Calculations on AgGaV2O7 (C2) with HSE06 yield a volume of 12.7 Å³ per atom.

Calculations on SiCH2 (P3m1, #156) with r2SCAN yield a volume of 10.5 Å³ per atom.

Calculations on ScS2 (C2/m, #12) with r2SCAN yield a volume of 21.3 Å³ per atom.

Calculations on CdBe3Te4 (P-43m, #215) with r2SCAN yield a volume of 25.6 Å³ per atom.

Calculations on CsHf12N15 (P-62m) with r2SCAN yield a volume of 15.1 Å³ per atom.

Calculations on Ba2Ti3TaAs4O2 (Pmma, #51) with r2SCAN yield a volume of 20.5 Å³ per atom.

Calculations on Sr4La2Bi2Mg3NiTa4O24 (P-1) with r2SCAN yield a volume of 12.6 Å³ per atom.

With r2SCAN, we obtain for Sr3Nb4O12 (Im-3, #204) a volume of 13.4 Å³ per atom.

With r2SCAN, we obtain for Fe2Pd5 (C2/c, #15) a volume of 14.4 Å³ per atom.

Calculations on ZnSiSe (Pmn21, #31) with r2SCAN yield a volume of 21.9 Å³ per atom.

With r²SCAN+rVV10, we obtain for 2H-vanadium diselenide (P63/mmc, #194) a volume of 20.5 Å³ per atom.

Calculations on Heusler Co2VAl with r2SCAN yield a volume of 11.7 Å³ per atom.

With r2SCAN, we obtain for Hf2TiNb4C5 (P3m1, #156) a volume of 12.9 Å³ per atom.

Calculations on Sc3V7C8 (I4/m, #87) with r2SCAN yield a volume of 10.9 Å³ per atom.

Calculations on Pb4O3Br2 (Pbam, #55) with HSE06+D3 yield a volume of 23.7 Å³ per atom.

With r2SCAN, we obtain for PaGe (Pnma, #62) a volume of 22.9 Å³ per atom.